Simulation summary

transition-state theory on r2SCAN+rVV10 predicts that the reaction Si-O + CH3OH → Si-OCH3 + H-O of one molecule with one Si-O bond in borophosphosilicate glass (BPSG) with 3 B and 2 P atoms per 14 Si atoms (Si28B6P4O75 cell) (at one 1.63 Å bond picked for a low transition state, with the attacked Si bonded to 4 O, and the leaving O to 1 P and 1 Si at an angle of 151° to the bond) (remark: not checked against measurements; the glass is a bond-switching model; rough, as the saddle's unstable mode wasn't resolved; no tunnelling or back reaction) has a common logarithm of the preexponential factor A in s⁻¹ (T = 25 °C, zero-point contribution included) of 12.6, a log10 rate coefficient (s⁻¹, molecule already at the bond, 400 °C) of 6.0, a log₁₀ k_eff (effective rate per bond in s⁻¹, equilibrium with 1 bar gas, 400 °C) of 1.7, a common logarithm of the preexponential factor A in s⁻¹ (T = 400 °C, zero-point contribution included) of 12.3, a log10 rate coefficient (s⁻¹, molecule already at the bond, 900 °C) of 8.6 and a log₁₀ k_eff (effective rate per bond in s⁻¹, equilibrium with 1 bar gas, 900 °C) of 2.7.